First-principles data

DFT-r2SCAN gives Al1 Sc2 Y1 (Immm) an incompressibility of 61 GPa.

DFT-r2SCAN gives Cr5 Fe1 (Cmmm) an incompressibility of 118 GPa.

DFT-r2SCAN gives Au2 Ba1 In4 Pd1 (R-3m) an incompressibility of 52 GPa.

DFT-r2SCAN gives CaMn2PN (Cmcm) an incompressibility of 72 GPa.

DFT-r2SCAN predicts that Co2 Te1 Y2 (P63/mmc) has an incompressibility of 83 GPa.

DFT-r2SCAN predicts that Cd4 O5 Zn1 (I4) has an incompressibility of 145 GPa.

r²SCAN+rVV10 predicts that Cs1 Er1 S4 Si1 (P212121) has an incompressibility of 30 GPa.

DFT-r2SCAN predicts that Ga3 La2 Ru2 (P-1) has an incompressibility of 97 GPa.